DFT results

Compound	Symmetry	Method	Remark	Result
silver orthotellurate	R-3, rhombohedral	DFT (r2SCAN)	-	phonon cutoff frequency 638 1/cm; phonon band centre 251 1/cm; first-moment Debye temperature 481 K; width of the largest phonon bandgap 37 1/cm; zero-point energy correction 46.7 meV per atom; heat capacity per unit mass at constant volume and 298 K 0.316 J/(g K)
SrAsO3	P1, triclinic	DFT (r2SCAN)	-	phonon cutoff frequency 898 1/cm; maximum longitudinal phonon frequency at the Gamma point 898 1/cm; phonon band centre 335 1/cm; first-moment Debye temperature 643 K; width of the largest phonon bandgap 195 1/cm; zero-point energy correction 62.3 meV per atom
PdK2P2	Cmcm, orthorhombic	r2SCAN+rVV10	-	phonon cutoff frequency 505 1/cm; phonon band centre 167 1/cm; first-moment Debye temperature 320 K; width of the largest phonon bandgap 158 1/cm; zero-point energy correction 31.0 meV per atom; heat capacity per unit mass at constant volume and 298 K 0.471 J/(g K)
W2AgErO8	C2/m, monoclinic	DFT (r2SCAN)	-	phonon cutoff frequency 966 1/cm; maximum longitudinal phonon frequency at the Gamma point 962 1/cm; phonon band centre 361 1/cm; first-moment Debye temperature 692 K; width of the largest phonon bandgap 36 1/cm; zero-point energy correction 67.0 meV per atom
Mn3MgLa4O12	P-1, triclinic	r2SCAN+U	has imaginary modes; may be too low, without LO-TO splitting	phonon cutoff frequency 687 1/cm
SrBaSi	Pnma, orthorhombic	DFT (r2SCAN)	may be too low, without LO-TO splitting	phonon cutoff frequency 236 1/cm
Fe2Al9Si4O24	C2/m	r2SCAN+U	has imaginary modes; may be too low, without LO-TO splitting	phonon cutoff frequency 1012 1/cm
FeScAs2O8	I-4m2, tetragonal	r2SCAN+U	-	phonon cutoff frequency 969 1/cm; maximum longitudinal phonon frequency at the Gamma point 947 1/cm; phonon band centre 403 1/cm; first-moment Debye temperature 773 K; width of the largest phonon bandgap 231 1/cm; zero-point energy correction 75.0 meV per atom
Hf2K5F13	C2/m, monoclinic	DFT (r2SCAN)	-	phonon cutoff frequency 558 1/cm; maximum longitudinal phonon frequency at the Gamma point 557 1/cm; phonon band centre 236 1/cm; first-moment Debye temperature 453 K; width of the largest phonon bandgap 30 1/cm; zero-point energy correction 43.9 meV per atom
ZrCuSiAs-type ZnLaAsO	-	DFT (r2SCAN)	-	phonon cutoff frequency 531 1/cm; maximum longitudinal phonon frequency at the Gamma point 531 1/cm; phonon band centre 194 1/cm; first-moment Debye temperature 372 K; width of the largest phonon bandgap 37 1/cm; zero-point energy correction 36.0 meV per atom
BaLaRhO4	I4mm	DFT (r2SCAN)	has imaginary modes; may be too low, without LO-TO splitting	phonon cutoff frequency 696 1/cm
WHfMgO6	P4_2nm, tetragonal	DFT (r2SCAN)	-	phonon cutoff frequency 883 1/cm; phonon band centre 379 1/cm; first-moment Debye temperature 727 K; width of the largest phonon bandgap 67 1/cm; zero-point energy correction 70.5 meV per atom; heat capacity per unit mass at constant volume and 298 K 0.346 J/(g K)